r2SCAN gives the hexagonal close-packed Zr(202̄1) surface a surface energy γ of 1.8 J/m^2. As measured, Zr (α (hcp), P63/mmc) has a mean surface energy of 1.9 J/m². r2SCAN+U, with faces that a learned potential relaxed and DFT didn't predicts that CsLiNi₁₂Sb₂O₁₈ [C2/m, #12] has a formation energy of a 5 nm nanoparticle from MLIP-relaxed slabs (no DFT relaxation) of -1.304 eV/atom. r2SCAN+rVV10 predicts that CsAgHfSe₂S [Pnma, #62] (remark: another defect is cheaper) has a formation energy E_f of the most favorable swap defect between two different elements of 1.68 eV. r2SCAN gives delafossite CuRhO2 [R-3m] a heat of formation of -0.8 eV/atom. r2SCAN+rVV10 predicts that Cd2OF2 [Ibca] has an atomic volume of 15 Å3/atom. r2SCAN predicts that Ag4ScSn3Te8 [R-3m] has a theoretical density of 6.96 g/cm3, a formation energy with respect to competing phases of 28 meV atom⁻¹, an atomisation energy per atom of 3.07 eV/atom and a Fermi-level density of states of 0.22 per eV per atom. r2SCAN+rVV10 gives KThIr₃Ge₃ [P4/nmm, #129] an atomic volume of 20 Å3/atom. r2SCAN+rVV10 gives Ca2SnS4 [Pbam] a theoretical density of 3.44 g/cm3, a formation energy with respect to competing phases of 17 meV atom⁻¹ and an atomisation energy per atom of 4.50 eV/atom. Experiment gives Ca2SnS4 (orthorhombic, Pnma) a density of 2.9256 g/cm³ (calculated from X-ray cell). r2SCAN+U predicts that ZnNi4O5 [C2/m] has an atomic volume of 9 Å3/atom. r2SCAN predicts that SrCaHo2Sb2Se2 [I4/mmm] has a shear modulus of elasticity of 38 GPa and an elastic modulus (E) of 93 GPa. HSE06 predicts that TmBiS₃ [P2₁3, #198] (remark: 4f levels left out) has a calculated energy band gap of 2.7 eV. r2SCAN predicts that the kagome Fe₃Sn₂(0001) surface (remark: perhaps lowered by a distortion) has a surface energy γ of 0.9 J/m^2.